Calculated properties

YSc$_{2}$AlN$_{4}$ (space group No. 10)
functional: DFT-PBE
formation energy: -1.51 eV atom⁻¹

SnGe$_{2}$O$_{6}$ (space group No. 15)
functional: DFT (LDA)
remark: doubtful: it includes the strain energy of another functional's geometry
formation energy: -1.88 eV atom⁻¹